Computed values

Task: estimate the LDA result for Y,H-codoped polar orthorhombic HfO2 (Pca2₁) with Y on 6.25% of cation sites and H on 3.12% of anion sites (unstressed, disorder represented by a single Hf30Y2O62H2 quasirandom cell).
Answer: mean static dielectric constant at fixed strain 20.9, low-frequency dielectric constant along [100], the long axis, at constant strain 18.6, low-frequency dielectric constant along [010], clamped cell 22.6 and ε_33^S (static, polar axis c) 21.5

Q: What does r²SCAN+rVV10 with PBEsol's Born charges and ε∞ give for perovskite (BaTiO3)_8 containing 2 Ba-site Ca and 2 Ti-site Hf (one SQS configuration, stress-free cell, SG Cm, axes ordered a ≤ b ≤ c (pseudocubic), single domain, 0 K, fixed strain) (remark: this method missed its lab check; functionals disagree over twofold along one direction; the cell is polar, so this may be a frozen ferroelectric's response)?
A: The isotropic average of the static dielectric tensor is 48.7, the static k-value in the a direction is 59.7, the static dielectric tensor component ε_bb is 59.7 and the total (ionic + electronic) dielectric constant in the c direction is 26.5.